DFT results

Crystal; Space group; Case; Functional; Remark; Result
bare W(110) surface; -; "N atom (in C2H6N; bonded to 2 C, and to 2 W of the surface) of the adsorbed product of the step SiMe3* → SiMe2* + Me* (earlier: SiMe3(NMe2) dissociates at its bond to NMe2), coverage 0.88 per nm²"; PBEsol ΔSCF on r2SCAN+rVV10 geometries; "not checked against measurements; the product may have lower forms"; N 1s core-electron binding energy shift (ΔCEBE) from N with 2 C and one Si as bonded neighbours in an isolated DMATMS molecule, adsorbate-free work function added -0.15 eV
aqueous conversion of Zr(OH)4(H2O)2, NO3⁻ and H⁺ into Zr(NO3)(OH)3(H2O)2 plus H2O; -; ligand, in any protonation state: nitrate; PBE0-D3(BJ)/SMD//B3LYP-D4 with no outer waters and a literature proton hydration energy; not checked against measurements, and ωB97M-V/SMD's mean absolute error on binding constants is 8.1 log units; logarithmic equilibrium constant log K at 25 °C 6.3
bare Mo(110) versus α-cristobalite SiO2(101) with 4.9 single silanols per nm²; -; "initial uptake of MoCl5 after the inhibitor aniline (100 Pa; a full layer wherever it stays), precursor at 10 Pa"; transition-state theory on optB88-vdW//r2SCAN+rVV10 (no better than guessing on published processes); "r2SCAN+rVV10 missed its lab check on sticking probabilities; first steps on ideal surfaces, not a film's selectivity; the limits are for a further step that takes 1 s or no time; this approach missed its lab check on selectivity; uptake on hydroxylated cristobalite may be too high"; "lower limit of log10 of the uptake rate on Mo(110) over that on hydroxylated cristobalite (400 °C) -1.4; upper limit of log10 of the uptake rate on Mo(110) over that on hydroxylated cristobalite (400 °C) 0.0"
amorphous In-Ga-Zn oxide (In:Ga:Zn = 1:1:4); -; "Zn atom (bonded to 4 O; 3.54 Å from the defect) at an O vacancy holding two H (charge 0; as two H on metals; the missing O was bonded to 1 In and 3 Zn; nearest metals Zn at 1.9 Å, Zn at 2.1 Å, Zn at 2.3 Å, In at 2.6 Å and Zn at 3.1 Å)"; LAK on r2SCAN geometries; "such values missed their lab check; a learned potential made the glass"; ⁶⁷Zn C_Q 30.4 MHz
Sr_Hf + V_O complex at the (100)-plane 180° domain wall in Pca2₁ orthorhombic HfO2; -; with the tetragonal pattern reversed and the polar layers in register, charge 0, defect at (0, 0, 0) and (0.25, -0.25, 0.25) of the non-polar parent's cell, 3-fold O site, one defect per 51 Å² of wall, wall moving with oxygen crossing the cation plane; LDA on r2SCAN+rVV10 geometries; "not checked against measurements; the wall slides freely from some places; the top may be too high, as the path runs back on itself"; "overall DW propagation barrier across the defect site (easier direction) 1.326 eV; highest overall energy barrier for domain-wall motion past the defect in the harder direction 1.351 eV"
HCl on the bare tantalum (110) surface; -; coverage 0.81 per nm², intact; RPBE; "the same calculation in r2SCAN+rVV10 missed its lab check; at best metastable, as a reacted form is lower in r2SCAN+rVV10"; ΔE_ads (negative means binding) -0.05 eV
silicon nitride; -; recoil event initiated on the nitrogen sublattice, β-Si3N4 structure, on a threefold axis, bonded to 3 Si, 182-atom cell at 0 K, kicked along [-0.81 1 -0.19 -0.42], 18° from pointing at a bonded neighbour, on a line that passes 0.6 Å from the Si atom 1.6 Å ahead, one trajectory after a recoil of 32.6 eV; r2SCAN molecular dynamics; -; "E_kin of the PKA at 26.92 fs 3.61 eV; E_kin of the PKA at 38.41 fs 1.11 eV; E_kin of the PKA at 57.92 fs 1.06 eV; E_kin of the PKA at 87.71 fs 0.82 eV; E_kin of the PKA at 130.21 fs 0.17 eV; E_kin of the PKA at 197.01 fs 0.06 eV"
the gas-phase dissociation P(iPr)Cl2⁻ → PCl2⁻ + iPr; -; -; ωB97M-V//ωB97X-D3(BJ); not checked against measurements; dissociation energy D_0 2.11 eV
polar o-Hf0.5Zr0.5O2 with 6.25% of the cations replaced by Ti; -; (001) film at +2% biaxial strain, one quasi-random Hf15Zr15Ti2O64 cell, uniform polarization reversal with the polar and spacer layers swapping roles; LDA; not checked against measurements; "ΔEsw (switching barrier) 14.0 meV per formula unit; energy difference between the reversed and initial states at fixed dopant positions -0.2 meV per formula unit; half of the polarisation reversal 2P_s along the c-axis 48.5 μC/cm²"
scandium trialuminide; #221; free-standing (100) slab, 1.02 nm thick,, 5 atomic layers, both faces Al-terminated, with 6 F atoms/nm² adsorbed in an ordered layer on the top face; r2SCAN; -; "adsorption height of F relative to the highest film atom 1.27 Å; smallest F adatom–Al nearest-neighbour separation 1.89 Å"
hydrogen-passivated (2×1) reconstruction of the silicon (001) surface, outside the reaction site; -; reaction Si3H8(g) → Si2H5* + SiH3* (dissociative adsorption) at neighbouring atoms of two dimers in one row (bare Ge and bare Ge), 2.36 nm² cell; transition-state theory on HSE06-D3(BJ)//r2SCAN+rVV10; r2SCAN+rVV10 missed its lab check on barriers; "lg(r/s⁻¹) per free surface site, gas → TS, 1 Torr, 400 °C 2.9; lg(r/s⁻¹) per free surface site, gas → TS, 1 Torr, 600 °C 2.3; lg(r/s⁻¹) per free surface site, gas → TS, 1 Torr, 800 °C 1.9; lg(r/s⁻¹) per free surface site, gas → TS, 1 Torr, 1000 °C 1.7; log10 of the surface reaction rate constant in s⁻¹, starting from the adsorbed state, at 400 °C 9.0; log10 of the surface reaction rate constant in s⁻¹, starting from the adsorbed state, at 600 °C 9.6"
gaseous VO; -; name: vanadium monoxide; ωB97X-D3(BJ); -; "Hirshfeld charge q(V) 0.38 e; Hirshfeld charge q(O) -0.38 e; V Hirshfeld spin population 3.15; O Hirshfeld spin population -0.15"
intermediate complex in the ligand exchange MoO2Br2 + BCl3 → MoO2BrCl + BBrCl2 in the gas phase; -; singlet, with both the old and the new bonds; r2SCAN-D4//ωB97X-D3(BJ); not checked against measurements; enthalpy relative to the separated reactants at 298 K 46.0 kJ mol⁻¹
ZrO2 (polar orthorhombic Pca2₁) doped with Sr on 3.12% of the cation sublattice and charge-balanced by vacancies on 1.56% of O sites; -; (001) film at -3% biaxial strain, one quasi-random Zr31SrO63 cell, single domain, axis 1 the long one and 3 along the polarization as counted from fluorite; LDA; not checked against measurements; "elastic stiffness constant C44 87 GPa; elastic stiffness constant C55 96 GPa; elastic stiffness constant C66 136 GPa"
elementary step Si3H8* + * → SiH3SiH2SiH2* + H* on tetragonal MoSi2(112) with Si termination; -; -; harmonic transition-state theory on rev-vdW-DF2; this method missed its lab check on barriers; "log10(kf/s⁻¹) at 200 °C 9.2; log10(kf/s⁻¹) at 300 °C 9.6; log10(kf/s⁻¹) at 400 °C 9.9; 300 °C reverse rate constant per site at unit coverages, log10(k/s⁻¹) 0.3; log10 γ at 300 °C, γ = reaction probability per gas-surface collision -2.4"
4H-silicon carbide; -; (C_Si–Vac_Si) defect complex, 4H polytype, charge -3, spin 1/2, on the hexagonal site of Si and the quasi-cubic site of Si, about Cs symmetry, nucleus: C with 4 C at 1.57 to 1.69 Å, part of the defect, 1.57 Å from the atom with the most spin; PBEsol on HSE06 geometries; -; "A_iso(¹³C) -20.9 MHz; dipolar ¹³C hyperfine coupling constant T (A∥ = a_iso + 2T) 0.70 MHz; integrated spin magnetization in the atom's Voronoi volume -0.002 electrons"
Mo2CoB2; #71; (001) top surface, current along [100], single crystal with fully diffuse surfaces; r2SCAN + a Boltzmann size-effect model; "not checked against measurements; its bulk resistivity comes from a calculation that missed its lab check"; "film resistivity ρ at t = 5 nm, T = 295 K 28.2 μΩ·cm; film resistivity ρ at t = 10 nm, T = 295 K 24.3 μΩ·cm; film resistivity ρ at t = 20 nm, T = 295 K 22.3 μΩ·cm"
the gas-phase reaction Al(CH3CH(CH2)CH3)Cl2 → AlHCl2 + CH3C(CH2)CH3; -; -; transition-state theory on CCSD(T)//PBE0-D3(BJ) with Lindemann falloff; the same calculation in ωB97M-V missed its lab check on main-group rates; common logarithm of the gas-phase rate coefficient in s⁻¹ at 300 °C, N2 pressure 100 Pa 0.7
Mo(110) surface with a 1/2 ML (2×1) oxygen overlayer in threefold sites; -; "N atom (bonded to H, C and N; donating an H bond to O) of intact adsorbed 1,2,4-triazole, coverage 0.89 per nm²"; r2SCAN+rVV10; -; "N–H bond length 1.02 Å; N–C bond length 1.33 Å; interatomic distance between bonded N atoms 1.36 Å; H···acceptor distance of the hydrogen bond donated to O 1.95 Å; height along the surface normal, measured from the adsorbate-free slab's topmost heavy atom 1.8 Å"
amorphous TiO2 with 4.1 OH per nm²; -; reaction O-H* + MoCl5 → O-MoCl4* + HCl, 1.46 nm² cell, gas at 10 Pa; transition-state theory on rev-vdW-DF2//r2SCAN+rVV10; "this method missed its lab check on sticking probabilities; includes a surface proton's move; one patch of a glass that a learned potential made; with estimated vibrations"; "Arrhenius activation energy for reaction from the adsorbed state (250 °C) 0.50 eV; log10 of the first-order rate constant for reaction of the adsorbed species, in s⁻¹, at 250 °C 7.9"
ordered Hf0.5Zr0.5O2; #7; (Vac_O–Vac_Zr) defect complex, an ordered alloy, in its lowest form at each charge; r2SCAN; not checked against measurements; "charge-state -4 relaxation volume, Fermi level pinned to the valence band edge 8.4 Å3; defect relaxation volume in charge state -4 at EF = E_CBM 0.0 Å3; dE_f/dε_∥ ((001) biaxial strain, tension positive, charge state -4, EF = E_VBM) -66 meV/%; rate of change of formation energy with axial tensile strain, stress applied along [100] only, charge -4, electron chemical potential at the valence band maximum 65 meV/%"
Ca/Ge co-doped rocksalt AlN with 12.5% Ca and 12.5% Ge on the cation sites; -; stress-free, one quasi-random Al36Ca6Ge6N48 cell; PBEsol; not checked against measurements; unit-cell parameter a 4.177 Å
wurtzite ZnO; P63mc; Hf on Zn's site; HSE06; a further charge may be stable; "highest stable charge state 2 e; lowest value of q among the stable charge states 0.00 e"
clean (010)-oriented α-MoO3 slab; -; ligand transfer O* + SOCl2 → O-SOCl* + Cl*, which hands Cl to a top Mo atom (originally bonded to 6 O), 1.29 nm² cell; r2SCAN+rVV10; the slab may be too thin; "net Bader charge on the reacting Mo atom at the saddle point 2.73 e; net Bader charge on the reacting O atom at the saddle point -0.82 e; net Bader charge on the reacting S atom at the saddle point 1.91 e; net Bader charge on the reacting Cl atom at the saddle point -0.50 e"